1. AgMn3I8 (space group C2/m, No. 12): r2SCAN+U+rVV10 resistivity–mean free path product along the worst axis 187 ×10⁻¹⁶ Ω m², current spin polarisation P 95 %
2. Y3Mg3PtGa2 (space group P-62m, No. 189): DFT-r2SCAN resistivity–mean free path product along the worst axis 34.2 ×10⁻¹⁶ Ω m²
3. CaPtAl2 (space group R3m): DFT-r2SCAN resistivity–mean free path product along the worst axis 15.8 ×10⁻¹⁶ Ω m²
4. BaMg9In3 (space group C2/m, No. 12): DFT-r2SCAN resistivity–mean free path product along the worst axis 26.4 ×10⁻¹⁶ Ω m²
5. Ba5Rh2Au (space group I4/mcm): DFT-r2SCAN resistivity–mean free path product along the worst axis 34.0 ×10⁻¹⁶ Ω m²
6. La6InSn (space group P4/mmm, No. 123): DFT-r2SCAN resistivity–mean free path product along the worst axis 16.7 ×10⁻¹⁶ Ω m², current spin polarisation P 0.0 %
7. Ta2Rh3 (space group Fdd2): DFT-r2SCAN resistivity–mean free path product along the worst axis 31.3 ×10⁻¹⁶ Ω m²
8. La6Rh2Ir (space group P21/c, No. 14): DFT-r2SCAN resistivity–mean free path product along the worst axis 34.1 ×10⁻¹⁶ Ω m²
9. Ti3Pt2In3 (space group P-62m): DFT-r2SCAN resistivity–mean free path product along the worst axis 58.1 ×10⁻¹⁶ Ω m², current spin polarisation P 1 %
10. SrCa2MgNi (space group P4/mmm, No. 123): DFT-r2SCAN resistivity–mean free path product along the worst axis 24.8 ×10⁻¹⁶ Ω m², current spin polarisation P -2 %
11. CaAu6Bi2 (space group P3m1, No. 156): DFT-r2SCAN resistivity–mean free path product along the worst axis 58.2 ×10⁻¹⁶ Ω m²
12. La8Ag2In (space group C2/m, No. 12): DFT-r2SCAN resistivity–mean free path product along the worst axis 29.3 ×10⁻¹⁶ Ω m²
13. RuPt2Sn4 (space group R-3m, No. 166): DFT-r2SCAN resistivity–mean free path product along the worst axis 28.9 ×10⁻¹⁶ Ω m²
14. Ti5Ta2Nb2 (space group P-1, No. 2): DFT-r2SCAN resistivity–mean free path product along the worst axis 17.2 ×10⁻¹⁶ Ω m²
15. Cr2FeIr8 (space group C2/m): DFT-r2SCAN resistivity–mean free path product along the worst axis 19.2 ×10⁻¹⁶ Ω m²
16. Ca2CuGe3 (space group P6/mmm, No. 191): DFT-r2SCAN resistivity–mean free path product along the worst axis 40.3 ×10⁻¹⁶ Ω m²
17. LaInSnGe (space group Pmmm, No. 47): DFT-r2SCAN resistivity–mean free path product along the worst axis 12.7 ×10⁻¹⁶ Ω m²
18. Pd2RuTe2 (space group Ibam): DFT-r2SCAN resistivity–mean free path product along the worst axis 30.6 ×10⁻¹⁶ Ω m²
19. LaZrRh (space group P4/nmm): DFT-r2SCAN resistivity–mean free path product along the worst axis 12.2 ×10⁻¹⁶ Ω m²
20. SrIrAl4 (space group Pmma, No. 51): DFT-r2SCAN resistivity–mean free path product along the worst axis 30.9 ×10⁻¹⁶ Ω m²
21. AgReCl6 (space group R-3): DFT-r2SCAN resistivity–mean free path product along the worst axis 68.9 ×10⁻¹⁶ Ω m², current spin polarisation P 100 %
22. Rh2AgB (space group R3m): DFT-r2SCAN resistivity–mean free path product along the worst axis 12.6 ×10⁻¹⁶ Ω m²
23. Sc2Mg3Ga3 (space group Pm, No. 6): DFT-r2SCAN resistivity–mean free path product along the worst axis 23.6 ×10⁻¹⁶ Ω m²
24. La2GdMg3Ir2Pd (space group Amm2): DFT-r2SCAN resistivity–mean free path product along the worst axis 29.6 ×10⁻¹⁶ Ω m², current spin polarisation P -3 %
25. Nb2Ru5CuB2 (space group P4/mbm, No. 127): DFT-r2SCAN resistivity–mean free path product along the worst axis 22.1 ×10⁻¹⁶ Ω m²
26. NbZn4 (space group Imma, No. 74): DFT-r2SCAN resistivity–mean free path product along the worst axis 28.1 ×10⁻¹⁶ Ω m²
27. FePt8Ga2 (space group C2/m, No. 12): DFT-r2SCAN resistivity–mean free path product along the worst axis 20.9 ×10⁻¹⁶ Ω m², current spin polarisation P 37 %
28. Ca3Pd4Ga7 (space group C2/m): DFT-r2SCAN resistivity–mean free path product along the worst axis 31.0 ×10⁻¹⁶ Ω m²
29. BaFe2AsP (space group I4mm, No. 107): DFT-r2SCAN resistivity–mean free path product along the worst axis 158 ×10⁻¹⁶ Ω m²
30. HfNb5Mo6 (space group Immm, No. 71): DFT-r2SCAN resistivity–mean free path product along the worst axis 8.56 ×10⁻¹⁶ Ω m²
31. Zr2Pd3Al (space group P63/mmc, No. 194): DFT-r2SCAN resistivity–mean free path product along the worst axis 22.4 ×10⁻¹⁶ Ω m², current spin polarisation P -22 %
32. Y8SbTe4Se3 (space group R-3m): r2SCAN+rVV10 resistivity–mean free path product along the worst axis 41.0 ×10⁻¹⁶ Ω m²